First-principles data

## the gas-phase dissociation PbOCl → PbO + Cl
CCSD(T)//ωB97X-D3(BJ) results
remark: not checked against measurements
bond dissociation energy at 0 K: 1.64 eV

## vapor-phase elimination of atomic H from AsH(CF₃) to give As(CF₃)
CCSD(T)//ωB97X-D3(BJ) results
remark: not checked against measurements
bond dissociation energy at 0 K: 2.91 eV

## the gas-phase dissociation SiH2(OMe2) → SiH(OMe2) + H
ωB97M-V//ωB97X-D3(BJ) results
remark: not checked against measurements
bond dissociation energy at 0 K: 3.36 eV

## gas-phase dissociation GaCpCl2 → GaCl2 + Cp
B2GP-PLYP-D3(BJ)//ωB97X-D3(BJ) results
remark: not checked against measurements
bond dissociation energy at 0 K: 2.75 eV

## CF₃ + HOCO dissociation channel of the isolated CF₃COOH molecule, parent molecule: trifluoroacetic acid
PBE0-D3(BJ)//ωB97X-D3(BJ) results
remark: not checked against measurements
bond dissociation energy at 0 K: 3.71 eV

## vapor-phase elimination of atomic Cl from SnCl(NH₂) to give Sn(NH₂)
r²SCAN-D4//ωB97X-D3(BJ) results
remark: not checked against measurements
bond dissociation energy at 0 K: 4.13 eV

## gas-phase dissociation SnCl2(NCMe) → SnCl(NCMe) + Cl, NCMe: acetonitrile
CCSD(T)//ωB97X-D3(BJ) results
remark: not checked against measurements
bond dissociation energy at 0 K: 4.05 eV

## the gas-phase dissociation tBuNH2 → tBu + NH2, parent molecule: tert-butylamine
PBE0-D3(BJ)//ωB97X-D3(BJ) results
remark: not checked against measurements
bond dissociation energy at 0 K: 3.40 eV

## gas-phase dissociation GeH2(NHMe2) → GeH2 + HNMe2
B2GP-PLYP-D3(BJ)//ωB97X-D3(BJ) results
remark: not checked against measurements
bond dissociation energy at 0 K: 1.25 eV

## the gas-phase dissociation NHBr2 → NHBr + Br
r²SCAN-D4//ωB97X-D3(BJ) results
remark: not checked against measurements
bond dissociation energy at 0 K: 1.53 eV

## the gas-phase dissociation SiH3(tBu) → SiH2(tBu) + H
ωB97M-V//ωB97X-D3(BJ) results
remark: not checked against measurements
bond dissociation energy at 0 K: 3.97 eV

## Zn(SiH₃) + SiH₃ dissociation channel of the isolated Zn(SiH₃)₂ molecule
CCSD(T)//ωB97X-D3(BJ) results
remark: not checked against measurements
bond dissociation energy at 0 K: 2.90 eV